LAK with a full core hole on r2SCAN geometries predicts that an O atom (of a hydroxyl; neighbours Zn at 2.04 Å (which has 4 O), Zn at 2.09 Å (5 O), In at 2.15 Å (6 O); H at 0.987 Å; 0.99 Å from the defect) at interstitial H (charge +1; as a hydroxyl; nearest metals Zn at 2.4 Å, Zn at 2.5 Å, Zn at 2.6 Å, In at 2.7 Å and Zn at 2.9 Å) in amorphous InGaZnO4 (1 eV broadening, energy scale calibrated to ZnO's measured peak) (remark: not checked against measurements; a learned potential made the glass; includes a lasting rearrangement of the glass) has a σ$_{peak}$ (O K-edge absorption, 1st of 2 peaks) of 1.51 Mb and an oxygen K-edge photoabsorption cross section at peak 2 of 2 of 0.99 Mb.